Computed values

MgCu2Se2, (11-20)-oriented slab, around 8 Å in thickness, indices relative to the ordered structure's axes, outermost Se exchanged for S | mBEEF | ionization potential (IP): 5.12 eV
CdInSbS [#160], (11-20) facet, 6.6 Å thick layer | PBEsol+D3(BJ) | ionization potential (IP): 5.05 eV
NaCd4P3 [#166], (11-20) facet, 10.8 Å thick layer | TM | ionization potential (IP): 4.62 eV
CdMn2Br6, S atom occupying a Br lattice site in a sheet, 1-in-24 replacement | LDA | ionization potential (IP): 6.14 eV
Cs2NiBr5 [#107], (100) facet, 15.0 Å thick layer | HISS | ionization potential (IP): 7.23 eV
ilmenite NiTiO3 [#148], (11-20) facet, 7.5 Å thick layer | HISS (remark: not the ground state) | ionization potential (IP): 8.21 eV
AgAt [#216], (110) facet, 9.4 Å thick layer | GGA-PBEsol | ionization potential (IP): 5.20 eV
CaMgF4, (001) film, about 8 Å thick (on the ordered crystal's own axes), with Br for the outermost F | mBEEF | ionization potential (IP): 7.61 eV
ScTeI [#59], 2D form, 3-layer slab | LDA | ionization potential (IP): 5.35 eV
famatinite-type In0.25Ga0.75N, (100) facet, 4.6 Å thick layer | HSE | ionization potential (IP): 5.22 eV
CsVSe3 [C2221], (110) surface, 6.5 Å film | HISS | ionization potential (IP): 4.28 eV
NaCdAs [#62], (010) facet, 8.9 Å thick layer | MVS | ionization potential (IP): 4.24 eV
MgCd2Se2Te [#156], (11-20) facet, 6.6 Å thick layer | HSE | ionization potential (IP): 6.11 eV
HfZrTi2S8, sheet | HSE | ionization potential (IP): 6.74 eV
ordered In0.4Al0.6P0.8Sb0.2 [#8], (010) facet, 8.2 Å thick layer | GGA-PBEsol | ionization potential (IP): 5.40 eV
Sc2Se2Te [#71], (100) facet, 3.9 Å thick layer | GGA-PBEsol | ionization potential (IP): 5.35 eV